DFT results

At the r2SCAN+rVV10 level, amorphous Sb16Ge9Se75 (remark: a learned potential made the glass; its conductivities tend to be high) shows a Cahill-Pohl minimum thermal conductivity at room temperature of 0.25 W/m-K, a high-temperature limit of the Cahill-Pohl minimum thermal conductivity of 0.26 W/m-K, a v_L of 2.16 km/s and a transverse sound velocity of 1.16 km/s.
At the r2SCAN+rVV10 level, La0.52Hf0.48O1.74 glass (remark: a learned potential made the glass) shows a Cahill-Pohl minimum thermal conductivity at room temperature of 0.74 W/m-K, a high-temperature limit of the Cahill-Pohl minimum thermal conductivity of 0.80 W/m-K, a v_L of 4.32 km/s and a transverse sound velocity of 2.20 km/s.